Task: estimate the HSEsol result for a (110)-oriented MoWSi2 surface (P4mm, No. 99) (13.4 Å film).
Answer: DOS within ~0.2 eV of E_F 0.320 states/eV per atom

Task: estimate the PBEsol result for Ni2Pd2CaSr3As8 (Cm, No. 8).
Answer: calculated energy gap 0.00 eV

Task: estimate the r2SCAN result for v_Ti^{×} in V2TiTa3C6 (P3m1, No. 156) (48-atom cell).
Answer: mean radial shift ⟨Δr⟩ of the defect's first neighbours (negative if inward) 0.047 Å and maximum atomic displacement in the host lattice 0.155 Å

Q: What does r2SCAN+SOC give for RhOsBaP2 (I-4m2, No. 119)?
A: The DOS within ~0.4 eV of E_F is 0.356 states/eV per atom.